Simulation summary

1. Zn2SiO4 [I-42m]: DFT-r2SCAN formation energy -2.2 eV per atom [experimental value: Zn2SiO4 (R-3): formation enthalpy -1636.7 kJ/mol (298 K)]
2. Ba₃Pd₂Bi₂S [R3̄m, No. 166]: DFT-r2SCAN formation energy -1.2 eV per atom